First-principles data

OFR2 predicts that Ta2NbIr3Ga3 (Ama2) has a mean density of states in a window of roughly ±0.4 eV centred on E$_F$ of 0.371 states/eV per atom. r2SCAN meta-GGA gives NbW3NiSi7 (Pmm2) a mean density of states in a window of roughly ±0.4 eV centred on E$_F$ of 0.486 states/eV per atom. optB88-vdW predicts that Ta$_4$CoP (P4/mcc) has a mean density of states in a window of roughly ±0.4 eV centred on E$_F$ of 0.743 states/eV per atom. DFT-LDA gives MnPtCuAl (F$\bar{4}$3m) (ferromagnetic alignment) a mean density of states in a window of roughly ±0.4 eV centred on E$_F$ of 0.469 states/eV per atom, a spin polarization ratio near the Fermi energy of -12.13 % and a largest local spin magnetic moment μ$_{spin}$ of 3.169 Bohr magnetons. r2SCAN meta-GGA predicts that HfZrV4Mo2C6 (Pm) has a mean density of states in a window of roughly ±0.4 eV centred on E$_F$ of 0.523 states/eV per atom. DFT (PBEsol) gives YFeCd$_5$ (P4/mmm) (remark: not the ground state) a mean density of states in a window of roughly ±0.4 eV centred on E$_F$ of 0.844 states/eV per atom and a largest local spin magnetic moment μ$_{spin}$ of 2.550 Bohr magnetons. HSE06 hybrid DFT predicts that CsUZrTe$_5$ (Pmma) (applied [001]–[010] shear of +2.25%) has a mean density of states in a window of roughly ±0.4 eV centred on E$_F$ of 0.234 states/eV per atom, a spin polarization ratio near the Fermi energy of 9.61 % and a largest local spin magnetic moment μ$_{spin}$ of 1.996 Bohr magnetons. MVS gives ZrPt2In (Fm-3m) a mean density of states in a window of roughly ±0.4 eV centred on E$_F$ of 0.550 states/eV per atom. r2SCAN+rVV10 gives VMo$_3$SSe$_7$ (Pm) a mean density of states in a window of roughly ±0.4 eV centred on E$_F$ of 0.294 states/eV per atom. r2SCAN+D3(BJ) predicts that GaSb$_5$Te$_9$ (P3m1) has a mean density of states in a window of roughly ±0.4 eV centred on E$_F$ of 0.185 states/eV per atom. r2SCAN+D3(BJ) gives HfZrVTe6 (Cm) (spins alternating (001) planes) a mean density of states in a window of roughly ±0.4 eV centred on E$_F$ of 0.407 states/eV per atom and a largest local spin magnetic moment μ$_{spin}$ of 1.939 Bohr magnetons. HSEsol+SOC gives Y3Sc2SiTe5 (C2/m) (+1.6% biaxial strain in the (010) plane, other dimensions held) a mean density of states in a window of roughly ±0.4 eV centred on E$_F$ of 0.271 states/eV per atom.